Simulation summary

compound & symmetry & theory & energy of formation [eV/atom] \\
\hline
RuRh5IrB3 & Cmc21 & r2SCAN meta-GGA & -0.2 \\
SrGaSnH & P3m1 & DFT (PBE) & -0.5 \\